| formula | space group | case | theory | (0/-1) charge transition level above the VBM [eV] | (0/-1) charge transition level below the CBM [eV] |
|---|---|---|---|---|---|
| Cs₅Nb₂S₄Cl₉ | Immm | S vacancy | r²SCAN+rVV10 with HSE06 band edges | 2.19 | 0.49 |